Simulation summary

[rMS-RPBEl] BaCaZnS3 (Cmcm), neutral S vacancy (5-fold site), supercell size: 36 atoms, reference: pure elements (remark: doubtful: it includes the strain energy of another functional's geometry): formation enthalpy = 3.03 eV
[SevenNet-l3i5 (machine-learned potential)] ZnN4H8Cl2 (C2/m), S substituting for Cl, substitution level 1/6: ΔE_sub = 2.22 eV
[DFT-HSE06] PtCu(110) surface (Pmc2_1), film thickness 4.5 Å (remark: doubtful): N(E) within ~0.2 eV of E_F = 0.317 states/eV per atom
[DFT (LDA)] In3AlP3As (Cm), neutral In-on-Al antisite (next to 3 As and 1 P), 32-atom cell, from the pure elements (remark: doubtful: it includes the strain energy of another functional's geometry): formation enthalpy = 0.63 eV
[r2SCAN+D3(BJ)] Ti3Ru8Al5 (I4mm), Zn substituting for Al (site 1 of 5), substitution level 1/10: ΔE_sub = 1.81 eV
[DFT (LDA)] GaSI (Pmn2_1), neutral I vacancy, supercell size: 36 atoms, reference: pure elements (remark: doubtful: it includes the strain energy of another functional's geometry): formation enthalpy = 2.18 eV
[DFT-PBEsol] Y3AuZn2(11-20) surface (P-3m1), film thickness 12.5 Å: workfunction = 3.57 eV
[DFT (LDA)] Ti2CuAl3 (P3m1), Au substituting for Cu, 1 in 4: N(E) within ~0.4 eV of E_F = 0.712 states/eV per atom
[rVV10] ZrSn2SSe5 (Cm), neutral S on the Sn site (next to 2 S and 4 Se), cell size N_atoms = 27: N(E) within ~0.4 eV of E_F = 0.232 states/eV per atom
[DFT (LDA)] KNbO3 (potassium niobate) (Pm), La substituting for Nb, substitution level 1/6: cell spin magnetic moment = 1.999 μ_B, largest single-site spin moment (m_max) = 0.548 μ_B
[sX-LDA] MgGa2Te4 (I-4), Cd substituting for Mg, 1 in 5: theoretical widest DOS gap near the Fermi level E_F = 1.924 eV, theoretical energy separation between the highest filled and lowest empty states = 1.924 eV
[DFT-HSE06] Hf3AlN (Cmcm), B substituting for N, substitution level 1/6: N(E) within ~0.4 eV of E_F = 0.384 states/eV per atom
[DFT-r2SCAN] ScTa2Al4 (I4/mmm), W substituting for Sc, 1 in 4: N(E) within ~0.4 eV of E_F = 0.415 states/eV per atom
[DFT-PBEsol] WRh2 (I41/amd): formation enthalpy = -0.20 eV atom⁻¹
[DFT-PBEsol] La5Y3Bi4As2Te2 (Cm): atomic volume = 31.1 Å³/atom
[r2SCAN+rVV10] W2MoN3(11-20) surface (P-6m2), film thickness 5.7 Å: workfunction = 4.58 eV
[N12] BaCe2ZnS5 (I4/mcm): theoretical widest DOS gap near the Fermi level E_F = 0.867 eV, theoretical energy separation between the highest filled and lowest empty states = 0.000 eV
[DFT-HSE06] Y8Ti (I4/mmm) (remark: doubtful: it includes the strain energy of another functional's geometry): formation enthalpy = 0.16 eV atom⁻¹
[r2SCAN+rVV10] ordered WReS0.5Se3.5 (P1), neutral F interstitial, cell size N_atoms = 24: maximum atomic displacement in the host lattice = 0.193 Å
[DFT-r2SCAN] Mg3Y3IrPt2 (P31m), neutral Pt on the Mg site, supercell size: 27 atoms, reference: pure elements: formation enthalpy = -0.60 eV
[TM] TiMnFe4 (F-43m) (remark: doubtful): N(E) within ~0.4 eV of E_F = 0.760 states/eV per atom, spin polarisation in the vicinity of the Fermi level = 18.74 %, largest single-site spin moment (m_max) = 3.295 μ_B
[HISS] Sr2Zn2Sb2O (P6_3/mmc): theoretical widest DOS gap near the Fermi level E_F = 1.365 eV, theoretical energy separation between the highest filled and lowest empty states = 1.365 eV
[TM] SrPtCuGa2 (P4/nmm) (remark: doubtful: it includes the strain energy of another functional's geometry): formation enthalpy = -0.54 eV atom⁻¹
[r2SCAN+SOC] HfPd5Zn (P4/mmm), neutral Pd self-interstitial, cell size N_atoms = 28: N(E) within ~0.4 eV of E_F = 0.459 states/eV per atom
[HISS] AmI2 (americium(II) iodide) (P2_1/c), (001) surface plane, film thickness 15.2 Å: theoretical bandgap energy = 2.84 eV
[AM05] ordered PbSn2Se2.5Te0.5 (P3m1), neutral Se vacancy (site 4 of 5), supercell size: 36 atoms, reference: pure elements (remark: doubtful: it includes the strain energy of another functional's geometry): formation enthalpy = 2.26 eV
[DFT-r2SCAN] zircon-type praseodymium chromate(V), (100) surface plane, film thickness 3.6 Å (remark: doubtful: it includes the strain energy of another functional's geometry): γ_surf = 0.37 J m-2
[DFT-r2SCAN] HfTi2NbN4 (P4mm): unit-cell parameter a = 3.093 Å, unit-cell parameter c = 8.715 Å
[DFT-PBEsol] HfVGa, (100) film, about 9 Å thick (on the ordered crystal's own axes), with Si for the outermost Ga: magnetic moment = 0.11 Bohr magnetons per atom
[r2SCAN+SOC] Pb6S5Te (C2/m) (remark: doubtful: it includes the strain energy of another functional's geometry): formation enthalpy = -0.52 eV atom⁻¹
[DFT-PBEsol] TiAl4 (I4/m): formation enthalpy = -0.22 eV atom⁻¹
[DFT-r2SCAN] YScIn2N4 (I-4m2), (100) surface, 7.1 Å film: CBM depth below vacuum = 2.93 eV